DFT results

elementary step MoF5* → MoF4* + F* on CO-covered Mo(110) with 10.7 preadsorbed CO per nm², surface cell area 1.12 nm²
functional: RPBE//rev-vdW-DF2
remark: it binds differently on the clean surface
ΔETS relative to the clean surface (gas-phase reference for both): 3.41 eV

elementary step (CH3)2NNH2* → CH3N(CH2)NH2* + H* on CH2CHCH2-covered Ru(0001) with 2.9 preadsorbed CH2CHCH2 per nm², surface cell area 1.02 nm²
functional: RPBE//rev-vdW-DF2
ΔETS relative to the clean surface (gas-phase reference for both): 1.32 eV

TiF4* ⟶ TiF3* + F* on a 15.0 nm⁻² F-precovered, Al-terminated Al3Ti(110) surface, surface cell area 1.4 nm²
functional: r2SCAN+rVV10//rev-vdW-DF2
remark: the same calculation in rev-vdW-DF2 missed its lab check on clean surfaces' barriers; the layer has a lower arrangement that the search missed; the surface itself rearranges; the layer rearranges into a higher form than its reference, and a lower one may exist; may include a further rebuilding of the surface; a lower path, on which other bonds change too, may exist; only an estimate, as no saddle converged; it binds differently on the clean surface
ΔETS relative to the clean surface (gas-phase reference for both): 3.66 eV

reaction Ni(iPr-amd)2* → Ni(CH3CH(CH3)NC(CH3)NC(CH3)CH3)(iPr-amd)* + H* on Al/Ni-terminated NiAl(110) precovered with 21.9 Ni per nm², 1.64 nm² cell, iPr-amd: N,N'-diisopropylacetamidinate
functional: RPBE//rev-vdW-DF2
remark: may include the slab's own magnetism; the program warned about an electronic state; the clean surface was searched harder than the layer; it binds differently on the clean surface
ΔETS relative to the clean surface (gas-phase reference for both): -2.09 eV

reaction Ir(MeCp)(cod)* → Ir(MeCp)* + cod* on Ir(211) precovered with 7.7 NH per nm², 1.82 nm² cell, cod: 1,5-cyclooctadiene
functional: r2SCAN+rVV10//rev-vdW-DF2
remark: the same calculation in rev-vdW-DF2 missed its lab check on clean surfaces' barriers; DFT didn't follow the whole path; it binds differently on the clean surface; the clean surface's value is doubtful
ΔETS relative to the clean surface (gas-phase reference for both): 4.61 eV

cleavage of Si2H6* to 2 SiH3* on Si-terminated NbSi2(10-12) at 3.9 N(CH3)2 nm⁻² precoverage, surface cell area 1.53 nm²
functional: rev-vdW-DF2
remark: this method missed its lab check on clean surfaces' barriers; the layer rearranges into a higher form than its reference, and a lower one may exist; an earlier saddle may be higher; the clean surface's value is doubtful
ΔETS relative to the clean surface (gas-phase reference for both): 0.57 eV

the reaction RuCp2* → Ru(cyclo[CCHCHCHCH])(Cp)* + H* on Al-terminated RuAl(100) precovered with 16.1 H per nm², 1.61 nm² cell
functional: RPBE//rev-vdW-DF2
remark: the barrier may be too high, as the path starts above the reactants' lowest state; the barrier may be too low, as DFT didn't follow the whole path; it binds differently on the clean surface
ΔETS relative to the clean surface (gas-phase reference for both): -0.98 eV

reaction Mo((CH3)3CN)2(N(CH3)2)2* → Mo((CH3)3CN)(N(CH3)2)2* + (CH3)3CN* on Si-terminated tetragonal MoSi2(112) precovered with 3.6 I per nm², surface cell area 1.65 nm²
functional: r2SCAN+rVV10//rev-vdW-DF2
remark: the same calculation in rev-vdW-DF2 missed its lab check on clean surfaces' barriers; the surface itself rearranges; the clean surface was searched harder than the layer; it binds differently on the clean surface; the clean surface's value is doubtful
ΔETS relative to the clean surface (gas-phase reference for both): 0.99 eV

the reaction Si2H6* → 2 SiH3* on Co/Si-terminated CoSi(100) precovered with 1.9 (EtCp) per nm², 1.56 nm² cell
functional: r2SCAN+rVV10//rev-vdW-DF2
remark: the same calculation in rev-vdW-DF2 missed its lab check on clean surfaces' barriers; the barrier may be too high, as the path starts above the reactants' lowest state; a lower path, on which other bonds change too, may exist; the slab's lower magnetic state isn't used; the clean surface's value is doubtful; the clean surface's cell may differ in width
ΔETS relative to the clean surface (gas-phase reference for both): 0.75 eV

fragmentation of surface-bound Co(CO)3(NO) into Co(CO)3 and NO adsorbates on Si-terminated CoSi2(111) after preadsorption of 5.4 × 10¹⁴ I atoms/cm², surface cell area 1.12 nm²
functional: optB88-vdW//rev-vdW-DF2
remark: the same calculation in rev-vdW-DF2 missed its lab check on clean surfaces' barriers; the clean surface's value is doubtful; only an estimate, as no saddle converged
ΔETS relative to the clean surface (gas-phase reference for both): 0.86 eV

reaction TiCpCl3* → Ti(cyclo[CCHCHCHCH])Cl3* + H* on Al-terminated γ-TiAl(110) precovered with 6.6 H per nm², surface cell area 1.37 nm²
functional: r2SCAN+rVV10//rev-vdW-DF2
remark: the same calculation in rev-vdW-DF2 missed its lab check on clean surfaces' barriers; the layer has a lower arrangement that the search missed; the energy of spin polarization is rev-vdW-DF2's; counts from the reactant's rearranged layer; the top may be too high, as its layer is in a higher form than the reactant's; the slab's lower magnetic state isn't used; it binds differently on the clean surface
ΔETS relative to the clean surface (gas-phase reference for both): -0.65 eV

reaction Rh(EtCp)(chd)* → Rh(EtCp)* + chd* on Rh(211) precovered with 7.9 O per nm², 1.78 nm² cell, chd: 1,3-cyclohexadiene
functional: optB88-vdW//rev-vdW-DF2
remark: the same calculation in rev-vdW-DF2 missed its lab check on clean surfaces' barriers; the layer rearranges into a higher form than its reference, and a lower one may exist; it binds differently on the clean surface
ΔETS relative to the clean surface (gas-phase reference for both): 2.06 eV

surface reaction SiH2Cl2* → SiHCl2* + H* over PtSi(011), Si-terminated, axes b < a < c, with a preadsorbed Pt density of 17.7 per nm², surface cell area 1.58 nm²
functional: optB88-vdW//rev-vdW-DF2
remark: the same calculation in rev-vdW-DF2 missed its lab check on clean surfaces' barriers; it binds differently on the clean surface
ΔETS relative to the clean surface (gas-phase reference for both): -0.60 eV

Si2Cl6* → 2 SiCl3* on mixed Ni/Si-terminated NiSi(111) with 1.7 CH2CHCH2/nm² preadsorbed, surface cell area 1.16 nm²
functional: rev-vdW-DF2
remark: this method missed its lab check on clean surfaces' barriers; the layer rearranges into a higher form than its reference, and a lower one may exist; DFT didn't follow the whole path; the clean surface's value is doubtful; it binds differently on the clean surface
ΔETS relative to the clean surface (gas-phase reference for both): 0.35 eV

surface reaction SiCl4* → SiCl3* + Cl* over IrSi(011), Si-terminated, axes b < a < c, with a preadsorbed Ir density of 19.1 per nm², surface cell area 1.57 nm²
functional: rev-vdW-DF2
remark: this method missed its lab check on clean surfaces' barriers; it binds differently on the clean surface
ΔETS relative to the clean surface (gas-phase reference for both): -0.77 eV

reaction Ti(CH3CH(CH3)O)4* → Ti(CH3CH(CH3)O)3* + CH3CH(CH3)O* on Si-terminated C54-TiSi2(111) precovered with 7.7 CH3 per nm², surface cell area 1.82 nm²
functional: rev-vdW-DF2
remark: this method missed its lab check on clean surfaces' barriers; the surface itself rearranges; the layer rearranges into a higher form than its reference, and a lower one may exist; a lower path, on which other bonds change too, may exist; it binds differently on the clean surface
ΔETS relative to the clean surface (gas-phase reference for both): 2.51 eV